DFT results

| compound | space group | theory | result |
|---|---|---|---|
| Sc3RuBr4 | I41/a | r2SCAN+rVV10 | volume 24.3 Å³/atom |
| GdGe17Si6O47F | P1, no. 1 | hybrid DFT (HSE06) | calculated band gap 4.95 eV |